DFT results

Crystal & Symmetry & System & Method & Remark & Result \\
\hline
4H-SiC & P6$_3$mc, hexagonal & $\mathrm{Rh_{Si}}$, at a hexagonal (h) Si lattice site, total spin moment 1 μB in the 0 charge state and 2 μB in the -1 charge state & HISS & such barriers missed their lab check, and real ones can be far lower & Marcus capture barrier (electron capture at charge 0) 0.64 eV \\
low-density a-InGaZnO$_4$ (ρ = 4.75 g/cm³) & - & O atom (bonded to 1 In, 1 Ga and 1 Zn at 1.80 to 2.13 Å), sample 3, generated by quenching, no defect introduced & DFT (r2SCAN) & such values missed their lab check; a learned potential made the glass & quadrupole coupling C_Q of ¹⁷O 5.78 MHz; field-gradient asymmetry η 0.23 \\
SiClCH3* on Si-terminated HfSi(210) (cell axes b < c < a) & - & - & rev-vdW-DF2 & this method missed its lab check; some starts fell apart, so it may be short-lived & formation energy (against CH4(g), SiH4(g), HCl(g) and H2(g)) -1.66 eV \\
loss of one Cl atom from adsorbed SiCl$_2$ to the Si/Ti-terminated Ti$_5$Si$_3$(0001) surface, leaving SiCl* and Cl* & - & - & rev-vdW-DF2 & the program warned about an electronic state; the barrier may be too low, as DFT didn't follow the whole path; the saddle is mainly another motion than the bond's breaking & Si-Cl distance in the transition state (breaking bond) 3.13 Å; magnitude of the transition state's imaginary frequency (rigid slab) 19 cm-1; net Bader charge on the adsorbate in the transition state -1.14 e; zero-point correction to the forward barrier -0.01 eV \\
reaction Ir(CH2CHCHCH2)(Cp)* → Ir(cyclo[CCHCHCHCH])(CH2CHCHCH2)* + H* on Ir(211) & - & - & harmonic transition-state theory on optB88-vdW//rev-vdW-DF2 & the same calculation in rev-vdW-DF2 missed its lab check on barriers; the barrier may be far too high, as the path may not begin at the reactant's lowest pose; DFT didn't follow the whole path & log10 of the forward rate constant in s⁻¹ (200 °C) 5.5; log10 of the forward rate constant in s⁻¹ (300 °C) 6.9; log10 of the forward rate constant in s⁻¹ (400 °C) 7.8; log10 of the backward rate constant in s⁻¹ (300 °C, per site at unit coverages) -10.1; log10 of the reaction probability per collision from the gas (300 °C) 0.0 \\
gaseous HfH2F⁺ & - & singlet, cation of: fluorodihydridohafnium & ωB97X-D3(BJ) & - & Hirshfeld charge on the Hf atom 1.35 e; Hirshfeld charge on each H atom -0.10 e; Hirshfeld charge on the F atom -0.16 e \\
gas-phase dissociation PhPO3H2 → C6H6O3P (SMILES [O]P(=O)(O)c1ccccc1) + H & - & parent molecule: phenylphosphonic acid & PBE0-D3(BJ)//ωB97X-D3(BJ) & not checked against measurements & bond dissociation energy at 0 K 4.59 eV \\
unpassivated Ge(100) p(2×2) surface with buckled dimers & - & reaction Hf(NMe2)4 → Hf(NMe2)3* + NMe2* (dissociative adsorption), surface cell area 1.28 nm² & HSE06-D3(BJ)//r²SCAN+rVV10 & not checked against measurements & adsorption energy before reaction (negative if bound) -2.97 eV; reaction energy (from the separated reactants to the product) -2.83 eV \\
gas-phase reaction CH2ICHO → CH2CO + HI & - & - & r²SCAN-D4//ωB97M-V & the same calculation in ωB97M-V missed its lab check on main-group barriers & activation enthalpy at 298 K (one step) 165.2 kJ/mol \\
(001)-(2×1) surface of Si$_{0.75}$Ge$_{0.25}$, hydrogen-terminated away from the reaction site & - & reaction Si2H6(g) → SiH3* + SiH3* (dissociative adsorption) at the two atoms of one dimer (bare Si and bare Si), surface cell area 2.41 nm² & HSE06-D3(BJ)//r²SCAN+rVV10 with a ωB97M-V cluster correction & r2SCAN+rVV10 missed its lab check on barriers; one random arrangement of the alloy & activation barrier (from the adsorbed state) 0.42 eV; transition-state energy (relative to the separated reactants) -0.14 eV; reverse barrier 2.64 eV; overall barrier (largest rise from any state to a later one) 0.42 eV \\
amorphous Al$_2$O$_3$ with 7.2 OH/nm² & - & reaction O-H* + SiH4 → O-SiH3* + H2, 1.11 nm² supercell, gas pressure 10 Pa & transition-state theory on r²SCAN+rVV10 & this method missed its lab check on sticking probabilities; a higher saddle may lie on the way; an unconfirmed saddle; an upper limit; from a constrained structure, not a true saddle; includes a surface proton's move; one patch of a glass that a learned potential made; other bonds change too; the slab has a lower form & Arrhenius activation energy of the reaction from the adsorbed state (250 °C) 0.67 eV; log10 of the prefactor of the reaction from the adsorbed state in s⁻¹ (250 °C) 11.6; log10 of the rate constant of the reaction from the adsorbed state in s⁻¹ (250 °C) 5.1 \\
gaseous Ir(hfac)(CO) & - & name: carbonyl(hexafluoroacetylacetonato)iridium & ωB97X-D3(BJ) & - & zero-point energy 2.110 eV \\